{"formula": "Sc3In3Al2N8", "sg": "P2/m", "xc": "DFT (r2SCAN)", "wavenumber of the lowest-lying optical phonon at the Brillouin zone centre (negative if imaginary) [cm-1]": 120.0, "direction-averaged optical dielectric constant": 7.547, "long-wavelength index of refraction (isotropic average)": 2.747}
{"formula": "Nb3CoAl3Ge2", "sg": "P-62m", "xc": "MACE-MPA-0 (machine-learned potential)", "wavenumber of the lowest-lying optical phonon at the Brillouin zone centre (negative if imaginary) [cm-1]": 92.33}
{"formula": "CuS", "sg": "P63mc", "xc": "DFT-PBEsol", "wavenumber of the lowest-lying optical phonon at the Brillouin zone centre (negative if imaginary) [cm-1]": 24.44}
{"formula": "BaF4Sn", "sg": "#38", "case": "with the lattice vectors of BaGeF4", "xc": "DFT (r2SCAN)", "wavenumber of the lowest-lying optical phonon at the Brillouin zone centre (negative if imaginary) [cm-1]": 84.78, "direction-averaged optical dielectric constant": 2.723, "long-wavelength index of refraction (isotropic average)": 1.650}
{"formula": "HgS3Te2Zn4", "sg": "#44", "xc": "Stillinger-Weber (force field)", "wavenumber of the lowest-lying optical phonon at the Brillouin zone centre (negative if imaginary) [cm-1]": 41.73}
{"formula": "GaHfIr", "sg": "#216", "xc": "DFT-PBEsol", "wavenumber of the lowest-lying optical phonon at the Brillouin zone centre (negative if imaginary) [cm-1]": 131.6}
{"formula": "K2BaSrI6", "sg": "R3", "xc": "PET-MAD-S 1.6 (machine-learned potential)", "wavenumber of the lowest-lying optical phonon at the Brillouin zone centre (negative if imaginary) [cm-1]": 24.97}
{"formula": "MgSe", "sg": "P42/mnm", "case": "-0.8% biaxial strain in the (100) plane", "xc": "DFT-PBEsol", "wavenumber of the lowest-lying optical phonon at the Brillouin zone centre (negative if imaginary) [cm-1]": 26.18, "direction-averaged optical dielectric constant": 4.523, "long-wavelength index of refraction (isotropic average)": 2.127, "expt.": "unstrained MgSe (phase not stated): refractive index = 2.48 (at 589 nm); unstrained MgSe (rock-salt, Fm-3m): electronic permittivity = 5.95"}